Within rVV10, fcc Ar (space group Fm-3m) (at 6 GPa) is found to have an atomic volume of 24 Å³ per atom.